Computed values

Compound, System, Theory, Remark, a_iso(¹¹⁵In) [MHz], A_min(¹¹⁵In) (hyperfine principal value of smallest magnitude) [MHz], ¹¹⁵In hyperfine interaction along the principal axis of second-strongest coupling [MHz], Largest-magnitude principal value of the ¹¹⁵In hyperfine tensor [MHz]
InGaZnO4 in the amorphous state, "In atom (neighbours O at 2.02, 2.07, 2.08 and 2.18 Å; nearest metal Ga at 2.98 Å; 1.85 Å from the defect) at an O vacancy with one H 4.1 Å away (charge 0; as H on metal; the missing O was bonded to 2 In, 1 Ga and 1 Zn; the metals nearest to the vacant site are In at 1.9 Å, In at 2.1 Å, Zn at 2.2 Å, Ga at 3.3 Å and Ga at 3.4 Å)", LAK on r²SCAN geometries, not checked against measurements; a learned potential made the glass; it may ionize in a larger cell; the isotropic part lacks core polarization; this form is never the stable one in HSE06, 327, 298, 303, 380